DFT results

| Formula | Symmetry | Functional | Remark | Highest zone-center phonon [cm-1] |
|---|---|---|---|---|
| gupeiite (Fe3Si) | - | MACE-MPA-0 (machine-learned potential) | without LO-TO splitting | 293 |
| hexagonal AuAgCo2In2 | P-6m2 | PET-OMat-S (machine-learned potential) | not the ground state; without LO-TO splitting | 187 |